When the Cd-Zr-Ni-In compound CdZrNi<sub>2</sub>In (Cmmm) (+1% axial strain in the [001] direction) is calculated with RPBE, the DOS within ~0.2 eV of E<sub>F</sub> is 0.614 states/eV per atom.
We ran SevenNet-0 (machine-learned potential) on the Mn-Fe-Ni compound MnFeNi (P3m1) and found that its elastic stiffness coefficient c<sub>44</sub> is 83.09 GPa, its Voigt-Reuss-Hill Poisson ratio ν<sub>VRH</sub> is 0.335, its isotropic aggregate V<sub>P</sub> is 7.046 km s⁻¹, its polycrystalline transverse sound velocity is 3.514 km s⁻¹ and its θ<sub>D</sub> from elastic constants is 533.5 K.
When hafnium titanium oxide (Hf<sub>3</sub>TiO<sub>8</sub>) (P-4m2) (at 12 GPa) is calculated with PBE, the mean atomic volume is 10 Å^3/atom.
We ran PBE+D3(BJ) on hafnium zirconium selenide (Hf<sub>3</sub>ZrSe<sub>8</sub>) (P2/m) and found that its min. Se–1NN distance is 2.669 Å and its longest Se–X distance (X = first-shell neighbor) is 2.684 Å.
We ran LAK on Co2AgSn (Fm-3m) (remark: not the ground state; doubtful: the cell isn't fully relaxed) and found that its mean atomic volume is 17 Å^3/atom.
We ran AM05 on gallium scandium nitride (Ga<sub>5</sub>ScN<sub>6</sub>) (R3) and found that its calculated band gap is 2.3 eV.
When GeSiO<sub>4</sub> (I-4) is calculated with PET-OMat-S (machine-learned potential), the mean atomic volume is 16 Å^3/atom.
We ran EAM (force field) on the Fe-Pt-Ni compound FePtNi (P3m1) (biaxial ε<sub>∥</sub> = -1.5%, (0001) plane) and found that its mean atomic volume is 12 Å^3/atom.
We ran PBE on Cd<sub>3</sub>S<sub>2</sub>Te (P3m1) (biaxial ε<sub>∥</sub> = -3%, (0001) plane) and found that its wavenumber of the lowest-lying optical phonon at the Brillouin zone centre (negative if imaginary) is 22.87 1/cm.
When ScSi<sub>2</sub>TaO<sub>8</sub> (I-4) is calculated with RPBE (remark: doubtful: it includes the strain energy of another functional's geometry), the ΔE<sub>f</sub> is -2.8 eV per atom.
When Ga<sub>6</sub>AlP<sub>2</sub>As<sub>5</sub> (R3m) (+2% axial strain in the [0001] direction) is calculated with SevenNet-0 (machine-learned potential), the mean atomic volume is 23 Å^3/atom.
When beta-Fe<sub>2</sub>PO<sub>5</sub> (+1% [110] uniaxial strain, lateral dimensions fixed) is calculated with PET-OMat-S (machine-learned potential), the E(ε) − E(0) is 0.891 meV/atom and the uniaxial stress σ (positive in tension) is 2.466 GPa.
We ran LDA on InGaPAs (Pmm2) (biaxial ε<sub>∥</sub> = +0.75%, (001) plane) and found that its wavenumber of the lowest-lying optical phonon at the Brillouin zone centre (negative if imaginary) is 65.11 1/cm.
We ran PBEsol+D3(BJ) on a 2D slab of As<sub>2</sub>Te<sub>3</sub> (arsenic(III) telluride) (uniaxially strained by +1.5% along a shortest lattice vector) and found that its conduction band minimum below the vacuum level is 4.3 eV.
When a sheet of HfSSe is calculated with SevenNet-0 (machine-learned potential) (remark: without LO-TO splitting), the highest-frequency Γ mode without LO–TO splitting is 292 1/cm.
When lead zirconium hafnium oxide (Pb<sub>2</sub>ZrHfO<sub>6</sub>) (Fm-3m) is calculated with r2SCAN, the ΔE<sub>f</sub> is -2.7 eV per atom.